First-principles data

* NaTlF4 (space group P3): r2SCAN+rVV10 volumetric mass density 7.16 g cm⁻³, decomposition energy ΔEd (compound minus competing phases) -19 meV/atom, cohesion energy 3.59 eV per atom
* Pt7Co2 (space group P63/mcm, #193): r2SCAN meta-GGA (remark: the magnetic order is undecided) total magnetic moment per atom 0.74 μB/atom
* CuBiS2(01-11) surface (space group P3m1, #156): r2SCAN meta-GGA γ_surf 0.29 J/m2
* MoHf4Ge3(3 2 1) surface (space group I4/mcm, #140): r2SCAN meta-GGA E_vac − EF 4.04 eV